With TM, we obtain for orthorhombic Sc<sub>4</sub>Se (Cmce) a computed energy band gap of 0.00 eV.
Experiment gives unstrained AgGaS2 (I-42d) a band gap of 2.7 eV. Calculations on tetragonal AgGaS<sub>2</sub> (under biaxial strain of +3.6% in the (100) plane) with vdW-DF-C09 yield a computed energy band gap of 0.95 eV.
Calculations on monoclinic GaAlBSb<sub>3</sub> (Cm) with evGW@r2SCAN yield a computed energy band gap of 0.80 eV.
Calculations on rhombohedral Na<sub>2</sub>PdBr<sub>6</sub> (R-3) with PBEsol yield a computed energy band gap of 0.91 eV.
Calculations on hexagonal HfSSe (P6<sub>3</sub>mc) with SCAN yield a computed energy band gap of 1.08 eV.
Calculations on Cs2InH5 (P4/mmm) with DD-RSH-CAM yield a computed energy band gap of 3.58 eV.
Calculations on tetragonal Sc<sub>2</sub>Ge<sub>2</sub>O<sub>7</sub> (P4<sub>3</sub>2<sub>1</sub>2) with HSE06 yield a computed energy band gap of 5.95 eV.
Calculations on SiBi4Se7 (P-3m1) (-4.5% biaxial strain in the (0001) plane) with mTASK yield a computed energy band gap of 0.81 eV.
With HSE06, we obtain for monoclinic BaAg<sub>2</sub>GeS<sub>3</sub>Se (P2<sub>1</sub>) (under biaxial strain of -3% in the (100) plane) a computed energy band gap of 1.61 eV.
Calculations on trigonal CaMnWO<sub>6</sub> (P312) with vdW-DF-C09 yield a computed energy band gap of 1.60 eV.
With HSE06, we obtain for tetragonal Ag<sub>2</sub>CdSiSe<sub>4</sub> (I-42m) a computed energy band gap of 1.37 eV.
Calculations on trigonal Sr<sub>3</sub>Y<sub>2</sub>MoO<sub>9</sub> (P-3m1) with GW (G₀W₀@r2SCAN) yield a computed energy band gap of 3.55 eV.
With r2SCAN+SOC, we obtain for orthorhombic Hf<sub>3</sub>Ta<sub>4</sub>TiSi<sub>4</sub> (Amm2) a computed energy band gap of 0.00 eV.
Calculations on monoclinic CuInI<sub>4</sub> (C2/m) with PBEsol (remark: doubtful: the gap is so narrow that the bands may be crossed or inverted) yield a computed energy band gap of 0.08 eV.
Calculations on trigonal In<sub>4</sub>Ga<sub>2</sub>Te<sub>3</sub>Se<sub>3</sub> (P3m1) with LDA yield a computed energy band gap of 0.18 eV.
In the lab, unstrained PbTe (Fm-3m) shows a band gap of 0.3 eV (approximate). With HSE06, we obtain for hexagonal PbTe (P6<sub>3</sub>/mmc) (under uniaxial strain of -1% in the [0001] direction) a computed energy band gap of 0.29 eV.
In experiments on SbI3 (R-3), the band gap is 2.2 eV. With r²SCAN, we obtain for trigonal SbI<sub>3</sub> (P-31m) a computed energy band gap of 2.03 eV.
Calculations on Pb5Si10C (P3m1) (on the lattice of Sn5Si10C) with HSE06 yield a computed energy band gap of 0.00 eV.
Measurements on unstrained Bi2S3 (Pnma) find a band gap of 1.3 eV (direct). With LDA, we obtain for bismuthinite (Bi<sub>2</sub>S<sub>3</sub>) (under biaxial strain of +1.5% in the (100) plane) a computed energy band gap of 1.23 eV.
Calculations on tetragonal YSc<sub>2</sub>InN (P4/mmm) (under biaxial strain of +3% in the (100) plane, other dimensions fixed) with LDA yield a computed energy band gap of 0.00 eV.
Calculations on orthorhombic ordered Ti<sub>0.75</sub>Hf<sub>0.25</sub>C (Cmmm) (under biaxial strain of -3% in the (001) plane, other dimensions fixed) with optB88-vdW yield a computed energy band gap of 0.00 eV.
Calculations on trigonal In<sub>3</sub>N<sub>2</sub>Sb (P31m) (under uniaxial strain of -1% in the [0001] direction) with PBEsol yield a computed energy band gap of 0.00 eV.
With PBEsol, we obtain for SrPbF6 (R-3) a computed energy band gap of 3.10 eV.
With PBEsol, we obtain for hexagonal Nb<sub>2</sub>Cu (P6<sub>3</sub>/mmc) (pressurized to 10 GPa) a computed energy band gap of 0.00 eV.